DFT results

Compound & Symmetry & Case & Method & Remark & Result \\
\hline
L12 Ni$_3$Ge & - & (111) plane strained biaxially by -4.5% & HSE06 & - & calculated band gap 0.00 eV \\
FrK3Br4 & Cmmm & on the lattice of FrRb3Br4 & TM & - & calculated band gap 3.87 eV \\
TaAu$_2$ & P6/mmm, no. 191 & - & RPA@r2SCAN & - & energy of formation -0.04 eV/atom \\
VGeS$_4$ & I4$_1$md, no. 109 & - & HSE12s & doubtful: the cell and its end members may not have kept one structure & energy of mixing from VS2 and GeS2 in the P42/mnm structure -6.147 meV/atom \\